Computed values

At the CAM-B3LYP level, ordered KLiTe<sub>0.5</sub>Se<sub>0.5</sub> (Pmc2<sub>1</sub>) (remark: doubtful: it includes the strain energy of another functional's geometry) shows an energy of mixing from KLiTe and KLiSe in the Pnma structure of 15.56 meV/atom.